Computed values

compound  space group  system  theory  remark  result
amorphous In-Ga-O with In:Ga = 2:1  -  O atom (neighbours Ga at 1.91 Å (which has 5 O), In at 2.04 Å (5 O), In at 2.07 Å (5 O); 3.92 Å from the defect) at an O vacancy (charge +2; the missing O was bonded to 3 In and 1 Ga; nearest metals Ga at 1.8 Å, In at 2.1 Å, In at 2.1 Å, In at 2.6 Å and Ga at 3.8 Å)  HSE06 on r²SCAN geometries  such values missed their lab check; a learned potential made the glass; includes a lasting rearrangement of the glass  ¹⁷O quadrupole coupling constant (C_Q) 5.37 MHz; quadrupolar asymmetry parameter ηQ 0.72
single Mn adatom on single-layer WS2 with its in-plane lattice constant expanded by 3% in both directions  -  -  DFT-PBEsol  the same calculation in r2SCAN+rVV10 missed its lab check on metal adatoms; a closer site of lower spin may have been missed; functionals disagree on its spin  E_ads (vs. isolated atom, negative = bound) -1.080 eV
amorphous In-Zn oxide (In:Zn = 1:5)  -  Zn atom (bonded to 4 O; 3.37 Å from the defect) at interstitial H (charge -1; as H on metal; nearest metals In at 1.8 Å, Zn at 1.8 Å, Zn at 2.8 Å, Zn at 2.9 Å and Zn at 3.0 Å)  DFT-r2SCAN  such values missed their lab check; a learned potential made the glass; usually not the lowest form at this charge  ⁶⁷Zn NQCC (C_Q) 24.5 MHz; quadrupolar asymmetry parameter ηQ 0.26
rearranged form of amorphous Si3N4 with F and NH  -  one impact of a neutral 35 eV Ar atom, incident along the normal, aimed at a point 0.1 Å from the middle of the widest gap between the top atoms, on a line that passes 0.24 Å from H 1.7 Å below the top and 0.37 Å from N 2.5 Å below the top, slab at 0 K, depths below the host's highest atom, negative above it  r²SCAN molecular dynamics  one trajectory, not a mean; a learned potential made the glass  increase in potential energy at t = 267.6 fs 13.60 eV
cubic BN  -  cerium substitutional on boron (Ce_{B})  DD-RSH-CAM  not checked against measurements  highest stable charge state 1 e; lowest charge state that is stable 0.00 e
one Sc atom on a free-standing 1H-MoTe2 monolayer with a top-bottom Te vacancy pair at the closest possible separation  -  -  HSE06+rVV10 on r²SCAN+rVV10 geometries  not checked against measurements; a trap on the path costs more to leave; leaving the opening costs more  activation energy for penetration of the sheet from the site where it lands 0.67 eV
amorphous phase of In-Ga-Zn-O with 3:1:2 cation stoichiometry  -  O atom (bonded to 1 In, 1 Ga and 2 Zn; 3.41 Å from the defect) at an O vacancy holding one H (charge -1; as H on metal; the missing O was bonded to 1 In and 2 Zn; nearest metals Zn at 1.8 Å, In at 1.9 Å, Zn at 1.9 Å, In at 3.1 Å and Ga at 3.5 Å)  LAK on r²SCAN geometries  such values missed their lab check; a learned potential made the glass; it may ionize in a larger cell; metals trap two of the electrons, and in HSE06 such forms are almost never as stable as charge +1; the sign means little, as η is near 1  ¹⁷O quadrupole coupling constant (C_Q) -2.09 MHz
Si(111) slab with every first-layer Si singly terminated by F  -  Cl atom (in Cl3Zr; bonded to Zr; one of 3 alike) of reacted ZrCl4 (split into Cl3FZr (with F from the slab, on F) and Cl (on Si)), at a coverage of 0.87/nm²  HSE06 ΔSCF on r²SCAN+rVV10 geometries  not checked against measurements; an idealized termination; other products may be lower  ΔBE(Cl 2p3/2) vs. Cl bonded to Zr in ZrCl4(g) -0.95 eV
hydroxyl-covered monoclinic HfO2(-111) with OH densities of 2.3 nm⁻² (terminal) and 2.3 nm⁻² (bridging)  -  O atom (in C5CrO5; bonded to C, and to Hf of the surface; one of 2 alike) of the adsorbed product of the step Cr(CO)6 → Cr(CO)5* + CO, at a coverage of 0.76/nm²  r²SCAN on r²SCAN+rVV10 geometries  the product may have lower forms; less sure, as electrons probably drifted into a level that the hole pulls down  Bader charge of O with the core hole (hole charge included) -0.74 e; Bader electrons gained by the adsorbate upon core-hole creation (overestimates the charge transfer) 0.15
Ta occupying a Cu site at the coincidence-site-lattice Σ5 (310)[001] symmetric tilt boundary in θ-CuAl2  -  Γ = 1/0.91 atoms/nm²  DFT-r2SCAN  not checked against measurements; a lower, rearranged form isn't counted  minimum segregation energy over all sites, relative to a substitutional site in bulk CuAl2 (negative if bound) -0.64 eV
rock-salt MgO with 8 Be for Mg in 16 formula units  -  lowest arrangement found, stress-free, space group I41/a  HSE06 on r²SCAN+rVV10 geometries  not checked against measurements; the rock-salt cell is probably only metastable; the rock-salt cell is far from its ideal form  calculated band gap 6.66 eV
RuO4 adsorbed on Ru(10-15) with an Si precoverage of 5.9 nm⁻²  -  supercell area of 1.35 nm²  optB88-vdW//rev-vdW-DF2  the same calculation in rev-vdW-DF2 missed its lab check on clean surfaces  energy of adsorption (negative = exothermic) -6.69 eV
the aqueous cleavage of the Si-N bond of Si(NHSiH3)2(NH2)-NH2 (a cluster model of silicon nitride) by H3PO4  -  3 further explicit waters, etchant at 1 mol/L, associative path  ωB97M-V/SMD//B3LYP-D4  this method missed its lab check; no saddle was found, so a constrained structure stands in for it  ΔG‡(TS1) vs. separated reactants (Si–O formation, 25 °C) 12.5 kJ mol⁻¹
beta-Ga2O3  C2/m  hafnium–vacancy defect pair (Hf_{Ga}–Vac_{Ga}), on Ga bonded to 4 O at 1.84 Å on average and Ga bonded to 4 O at 1.84 Å on average, magnetization 2 μB per cell at charge +2 and 1 μB per cell at charge +1  DFT-r2SCAN  the spin is unsure; one charge is never the lowest (negative U); the pair isn't bound at some charges; from an extrapolated curve; such values missed their lab check  relaxation energy in charge state +2, from the equilibrium geometry of charge state +1 0.98 eV
Al replacing Ni at the coincident-site interface formed by Si-terminated NiSi2(111) and Ta-terminated WC-type TaN(0001)  -  most favorable segregation site, 1 solute per 0.88 nm², supercell with 7:12 surface cells, rotation angle 10.9°, in-plane strains in TaN of -1% and -1%  DFT-r2SCAN  an idealized interface, with no sites tried inside the TaN  r_min(Al–Si) measured from the solute 2.44 Å; r_min(Al–Ta) measured from the solute 2.75 Å; Bader charge of solute Al 1.80 e; site volume of the Al solute from Voronoi tessellation 15.6 Å³
hydroxylated α-Al2O3(0001) surface with 15.3 bridging OH groups per nm²  -  band of the Al-O stretch of OH bonded to two Al and Ru (2 modes per cell) at the reacting site after the step O-H* + Ru(EtCp)2 → O-Ru(EtCp)* + EtCpH, 1.4 nm² surface cell  r²SCAN+rVV10  such values missed their lab check in r2SCAN+rVV10; the product may have lower forms; less sure, as it couples to atoms that were held  intensity-weighted band center in the harmonic approximation 649 cm-1; harmonic frequency with H replaced by D 631 cm-1
GaN (P63mc) with Ca on 2.78% of the Ga sites (1.2×10²¹ cm⁻³)  -  periodic array of neutral dopants, at the undoped r2SCAN lattice, no spin-orbit coupling  TASK on r²SCAN geometries  not checked against measurements; its carriers are neither clearly free nor bound  dopant-induced CB edge shift (host-core reference) 0.085 eV; Bloch character retained by the conduction band edge 96 %; fraction of the conduction band edge state on calcium 0.2 %; energy of the minority-spin conduction band edge relative to the majority-spin edge 0.011 eV
Ni3Si  Pm-3m  calcium diffusion via vacancies, replacing nickel, with a nickel-site vacancy as its partner  RPBE on r²SCAN geometries  not checked against measurements; the host rearranges differently round the pair and the lone vacancy; in the lowest pair an atom of Si has filled the Ni vacancy and left its own site empty  Eb(solute–vacancy), with Eb > 0 for attraction 1.21 eV
InGaZnO4 (amorphous, surface OH: 6.9 nm⁻²)  -  band of the O-H stretch of OH bonded to Ga (one mode per cell) at the reacting site after the step O-H* + AlMe3 → O-AlMe2* + CH4, 1.2 nm² surface cell  rev-vdW-DF2  not checked against measurements; one small patch, and a learned potential made the glass; the product may have lower forms  out-of-plane IR intensity per cell 6.0 km/mol
clean (11-20) surface of AlN  -  reaction N2H4(g) → N2H3* + H* (dissociative adsorption; N2H3 goes to the Al atom and H to the N atom) at two bonded surface atoms (bare Al and bare N), cell area 1.07 nm²  r²SCAN+rVV10  this method missed its lab check on barriers  forward barrier from the adsorbed state 1.73 eV; E(TS) − E(separated reactants) -0.83 eV; reverse barrier 1.24 eV
indium on the arsenic site near the HfO2/indium-terminated InAs(001) interface  -  8.2 Å into the InAs from interface 1, the upper cation-terminated (001) face of InAs against HfO2, at a site bonded to 4 In, Fermi level at the VBM of InAs, against tetragonal In and grey As  DFT-HSE06  one site in one model; not converged with the cell's size; a hybrid's energy for a metal is a doubtful reference; not checked against measurements  E_f (q = +2) 2.35 eV
Mo in place of Ti at the coincidence-lattice heterointerface of C54 TiSi2(001) and Si-terminated 3C-SiC(111)  -  area per solute 0.59 nm², commensurate at 3:7 surface cells, twist angle of 10.7°, in-plane strains of 1.6% and 1% in SiC, lattice axes labelled a < b < c  DFT-PBEsol  not checked against measurements; an idealized interface, with no sites tried inside the SiC  minimum segregation energy over all sites, relative to a substitutional site in bulk TiSi2 (negative if bound) 0.04 eV
first intermediate in the aqueous oxidation of the Ge-Ge bond of Ge(OH)F2-GeH3 (a cluster model of germanium) by peracetic acid  -  3 further explicit waters, etchant at 1 mol/L, multistep oxidation; at this point: with the bond broken and nothing in its place  ωB97M-V/SMD//B3LYP-D4  -  intrinsic atomic orbital partial charge on the central germanium atom 0.94 e; charge of the departing Ge atom in the intrinsic atomic orbital basis 0.83 e
GaN (wurtzite), Sr content 4.17% and Ti content 4.17% of cation sites  -  fully relaxed Ga44Sr2Ti2N48 supercell, one special quasi-random structure  HSE06 on r²SCAN+rVV10 geometries  this method missed its lab check  calculated band gap (counting any defect levels) 3.00 eV